DFT results

At the r²SCAN+rVV10 level, an isolated Zr adatom at the B-type step (triangular microfacet) on Ir(111) shows a closest Ir contact distance at the base of the step of 2.59 Å, a q_B at the foot of the step of 1.63 e and an absolute Hirshfeld spin magnetic moment at the base of the step of 0.00 μ_B.